Simulation summary

## baddeleyite (O2Zr), V(Zr), charge -1, spin 1/2, about C1 symmetry, nucleus: Zr with 7 O at 2.06 to 2.28 Å, 5.8 Å from the atom with the most spin
HSE06 hybrid DFT results
remark: the state is in doubt; the isotropic part is numerically unsure by about 3 MHz; the isotropic part lacks core polarization
principal ⁹¹Zr hyperfine value (smallest in size): -0.54 MHz
principal ⁹¹Zr hyperfine value (middle in size): -0.57 MHz
principal ⁹¹Zr hyperfine value (largest in size): -0.88 MHz

## HfO4Zr [Pc], Al(Zr), polar orthorhombic phase, Hf and Zr in alternate (001) planes, charge +1, spin 1, about C1 symmetry, nucleus: Zr with 7 O at 2.00 to 2.51 Å, 2.51 Å from the atom with the most spin
HSE06 hybrid DFT results
remark: a lower, rearranged state exists; the isotropic part is numerically unsure by about 3 MHz; the isotropic part lacks core polarization
principal ⁹¹Zr hyperfine value (smallest in size): 2.01 MHz
principal ⁹¹Zr hyperfine value (middle in size): 2.28 MHz
principal ⁹¹Zr hyperfine value (largest in size): 2.51 MHz